DFT results

| compound | symmetry | case | method | remark | thermoelectric power at 300 K and a carrier density of 1e+18 cm⁻³ [μV K⁻¹] | thermoelectric power at 300 K and a carrier density of 1e+19 cm⁻³ [μV K⁻¹] | thermoelectric power at 300 K and a carrier density of 1e+20 cm⁻³ [μV K⁻¹] | thermoelectric power at 300 K and a carrier density of 1e+21 cm⁻³ [μV K⁻¹] |
|---|---|---|---|---|---|---|---|---|
| Ga4Sr3O9 | No. 2 | hole transport | r²SCAN + SOC | The holes are so heavy that they may hop rather than move in bands, which the calculation assumes | 725 | 526 | 327 | 120 |
| Zn2CaP2 | No. 164 | conduction-band electrons | HSE06 + SOC | - | -516 | -320 | -141 | -39 |